Calculated properties

Calculations on the reactant complex (RC) for the ligand-exchange reaction GaH2F + BH3 → GaH3 + BH2F in the gas phase (S = 0) with ωB97X-D3(BJ) yield a distance between the Ga and F atoms whose bond is broken in the reaction of 1.75 angstrom, a Ga–F Mayer BO (bond cleaved in the reaction) of 0.99, a distance between the B and H atoms whose bond is broken in the reaction of 1.29 angstrom, a B–H Mayer BO (bond cleaved in the reaction) of 0.51, a r_Ga–H (bond formed during the reaction) of 1.77 angstrom and a gallium-hydrogen bond order from Mayer analysis for the bond that the reaction forms of 0.43.
Calculations on the gas-phase protolysis GaF3 + HBr → GaBrF2 + HF with ωB97X-D3(BJ) yield a r(Ga–F) of the reacting bond in the first reactant of 1.73 angstrom, a Mayer bond order in reactant 1 of the Ga–F bond involved in the reaction of 1.06, a Hirshfeld partial charge on the Ga atom of the first reactant of 0.83 e, a H–Br bond length (reacting bond, second reactant) of 1.42 angstrom and a Mayer bond order (MBO) of the reactive H–Br bond in the second reactant of 0.99.